First-principles data

FeLaNiO<sub>6</sub>Sr (R3, #146) | HSE06 | E<sub>g</sub> (HSE06): 0.12 eV
rhombohedral CsGeI<sub>3</sub> | HSE06 | E<sub>g</sub> (HSE06): 1.41 eV; vs experimental value: band gap 1.63 eV